First-principles data

trigonal bismuth nickel telluride (BiNi2Te3) (space group P-3m1) by r2SCAN+rVV10 => states at the Fermi level per eV per atom of its element (Bi 6s) 0.025, states at the Fermi level per eV per atom of its element (Bi 6p) 0.72, states at the Fermi level per eV per atom of its element (Ni 3d) 0.56, states at the Fermi level per eV per atom of its element (Te 5s) 0.037, states at the Fermi level per eV per atom of its element (Te 5p) 0.46
hexagonal La-Ru-Al compound La10RuAl3 (space group P63/mmc) by r²SCAN => states at the Fermi level per eV per atom of its element (La 5d) 0.95, states at the Fermi level per eV per atom of its element (La 4f) 0.092, states at the Fermi level per eV per atom of its element (Ru 4d) 0.39, states at the Fermi level per eV per atom of its element (Al 3p) 0.39
rhombohedral SrCrCmZrO6 (space group R3m) by r2SCAN+U => sizes of spin moments (with spin-orbit coupling, Cr) 2.36 μB, sizes of spin moments (with spin-orbit coupling, Cm) 6.26 μB
tetragonal Zr-Ni-Bi compound Zr2Ni2Bi (space group P4/mbm) by r²SCAN => states at the Fermi level 0.40 per eV per atom
tetragonal Rh-Cu-In compound RhCuIn2 (space group P4/mmm) by r²SCAN => unscreened plasma energy of free electrons 6.42 eV, least unscreened plasma energy over polarisations 5.63 eV, lowest plasmon 12.37 eV, sunlight absorbed by an opaque piece 39 %, daylight through a 10 nm film 38 %, width of hyperbolic range 0.00 eV
kesterite AgCuZnSnSe4 by r2SCAN+rVV10 => volume 24.3 Å³/atom
triclinic C14H15ClN4O (space group P-1) by r2SCAN+rVV10 shifted to the HSE06 gap => refractive index at 589 nm (at 26° from c) 1.67, refractive index at 589 nm (at 35° from a) 1.85, refractive index at 589 nm (at 34° from b) 1.99
orthorhombic Cu-Au-Ga compound Cu14AuGa (space group Amm2) by r²SCAN => mean Bader basin volume (Cu) 11.7 Å³, mean Bader basin volume (Au) 17.6 Å³, mean Bader basin volume (Ga) 12.2 Å³
tetragonal lanthanum cobalt nickel germanide (La2CoNi3Ge4) (space group P-4m2) by r²SCAN => electrons per atom (filled shells, Ni 3d) 8.9, band centre from the Fermi level (filled shells, Ni 3d) -1.99 eV, electrons per atom (filled shells, Ge 4s) 1.4, band centre from the Fermi level (filled shells, Ge 4s) -8.87 eV, electrons per atom (filled shells, Ge 4p) 3.0, band centre from the Fermi level (filled shells, Ge 4p) -3.16 eV
Lu2Ru3Si5 (space group P4/mnc) by r²SCAN => plasma frequency 1.78 eV, rms Fermi velocity 3.04 ×10⁵ m/s, resistivity times mean free path 49.8 ×10⁻¹⁶ Ω m², lowest plasma frequency 1.41 eV, highest plasma frequency 2.34 eV, resistivity times mean free path along best axis 30.8 ×10⁻¹⁶ Ω m²
triclinic C16H20Br6N6O2Re (space group P-1) by r2SCAN+rVV10 shifted to the HSE06 gap => refractive index at 589 nm (at 47° from a) 1.77, refractive index at 589 nm (at 22° from b) 1.97, refractive index at 589 nm (at 31° from c) 2.04
rhombohedral Cu-Au-Ga compound Cu6Au8Ga (space group R-3) by r²SCAN => unscreened plasma energy of free electrons 6.41 eV, least unscreened plasma energy over polarisations 5.75 eV, plasmonic quality −ε1/ε2 at 633 nm 1.7, sunlight absorbed by an opaque piece 21 %, daylight through a 10 nm film 39 %, width of hyperbolic range 0.00 eV